Computed values

rev-vdW-DF2 run on the reaction AlClF2* → AlClF* + F* on Al-terminated NiAl(100) (remark: this method missed its lab check) finished: forward barrier Ea,fwd, referenced to the adsorbed reactant = 0.43 eV, transition-state energy referenced to the vapour-phase reactant = -2.29 eV
rev-vdW-DF2//r2SCAN+rVV10 run on α-quartz SiO2(0001) with 9.7 F per nm², after replacing 4.2 O per nm² by 2 F each, 1.44 nm² surface cell finished: shift of the vacuum level from the unmodified surface, relative to the potential deep in the slab = 0.03 eV
HSE06-D3(BJ)//r2SCAN+rVV10 run on clean monoclinic ZrO2(001) surface, etch step *ZrBr + HBr(g) → *ZrBr-Br + H (on 1 O), where Br is shared with Zr (HBr splitting its H-Br bond; once the site has reacted with 1 HBr), 1.07 nm² surface cell (remark: not checked against measurements; a lower path may exist; the saddle may be that of another motion; the surface is metastable, as it has a lower form) finished: E(TS) − E(adsorbed reactants) = 0.21 eV, E(TS) − E(separated reactants) = -0.34 eV, back-reaction barrier = 1.14 eV, largest energy rise from any state to a later one on the reaction profile (overall barrier) = 0.21 eV
HSE06 run on O on Se's site beside O on Se's site in the same plane in free-standing monolayer 2H-MoSe2 (remark: such sites, shapes and spins missed their lab check) finished: net spin magnetic moment (q = +1) = 1 Bohr magnetons, net spin magnetic moment (q = 0) = 0.0 Bohr magnetons
PBEsol on HSE06 geometries run on bixbyite In2O3 [Ia-3], Sn on In's site next to interstitial O, charge 0, spin 1/2, on the In site with 6 O at a mean 2.19 Å, about C1 symmetry, nucleus: Sn with 7 O at 2.04 to 2.22 Å, part of the defect, 2.04 Å from the atom with the most spin (remark: this charge is never the stable one) finished: atomic spin population (Voronoi partitioning) = -0.006 electrons
r2SCAN run on reduced-density amorphous InGaZnO4 (ρ = 4.75 g cm⁻³), O atom (bonded to 1 In, 1 Ga and 1 Zn; 3.40 Å from the defect) at two interstitial H from a split H2 (charge 0; as one H on metal and a hydroxyl; the metals nearest to either H are In at 1.7 Å, Zn at 2.4 Å, Zn at 2.4 Å, In at 2.8 Å and Zn at 3.4 Å) (remark: such values missed their lab check; a learned potential made the glass; the structure isn't a minimum in HSE06) finished: oxygen-17 quadrupolar coupling C_Q = 4.32 MHz, asymmetry parameter of the nuclear quadrupole interaction = 0.75
DD-r2SCAN run on bixbyite yttrium sesquioxide, Zn_Y defect, Y site with 6 O ligands, mean bond length 2.28 Å, net spin moment 3 μB when the charge is +2 and 2 μB when it is +1, metastable geometry at charge +1 (remark: the same atoms are lower as another defect; the spin is unsure; the carrier changes its orbital on the way; the host also self-traps holes; such barriers missed their lab check, and real ones can be far lower) finished: non-radiative hole-capture barrier by Marcus theory, starting from charge state +1 = 0.00 eV
r2SCAN+rVV10 run on atomic N on the bare (110) face of rutile GeO2, adsorbate surface density 0.93 × 10¹⁸ m⁻² (remark: not checked against measurements; depends on the slab's thickness) finished: adsorption energy, defined as E(adsorbate/surface) − E(surface) − E(free adsorbate) = -1.11 eV, adsorption energy relative to ½ N2 = 3.69 eV
r2SCAN run on Si (elemental silicon) [Fd-3m], He interstitial at the 90° Shockley partial dislocation, Burgers vector 1/6⟨112⟩, line along ⟨110⟩, glide plane (111), core structure: glide set, with the single-period reconstruction, one defect per 15.4 Å of line finished: He nearest-neighbour distance at the dislocation core (q = 0) = 2.48 Å, q_Löwdin(He) at the dislocation core, defect charge q = 0 = 0.04 e, distance from the dislocation core center to the most stable site, q = 0 = 1.0 Å, excess Voronoi volume of its most stable site in the clean dislocation core, for charge state 0 = 2.0 %
CCSD(T) with measured sublimation enthalpies and rev-vdW-DF2's formation energy of the solid run on reaction TaH3Cp2(g) + 6 SiH2I2(g) → TaSi2(s) + cyclo[CH(SiH3)CHCHCHCH](g) + 3 SiI4(g) + 5/3 CH3CCH(g) + 31/6 H2(g) finished: heat of reaction at 298 K (ΔH) = 1.13 eV
optB88-vdW//rev-vdW-DF2 run on (CH3)2NNH2(ads) → CH3N(CH2)NH2(ads) + H(ads) on Mo(110) at a NH precoverage of 10.7 nm⁻², surface cell area 1.12 nm² (remark: the same calculation in rev-vdW-DF2 missed its lab check on clean surfaces' barriers) finished: forward barrier Ea,fwd, referenced to the adsorbed reactant = 1.10 eV, transition-state energy referenced to the vapour-phase reactant = 0.37 eV
r2SCAN+rVV10 run on monoclinic HfO2(-111) ALD starting surface with 2.3 terminal hydroxyls and 2.3 bridging hydroxyls (OH) per nm², reaction O-H* + VO(OiPr)3 → O-VO(OiPr)2* + iPrOH (first ligand exchange), 1.31 nm² surface cell finished: qB(reacting V, TS) = 2.29 e